| Formula | Symmetry | Method | Bulk modulus [GPa] |
|---|---|---|---|
| MnTi2O6 | C2/m | r2SCAN+U | 192 |
| Y23Ir20 | P-3m1 | DFT-LDA | 128 |
| Ba4Lu2ScHO7I2 | I4mm | r²SCAN | 38 |
| Ge9As | R3m | r2SCAN+rVV10 | 67 |